Computed values

| Formula | Space group | Method | Remark | Magnetic moment [μB per atom] |
|---|---|---|---|---|
| Li3Ti5Ir3Pt2Sn5 | I-4m2 | r2SCAN+rVV10 | - | 0.00 |
| CsRuIr2O6 | Cmcm | r2SCAN | the magnetic order is undecided | 0.15 |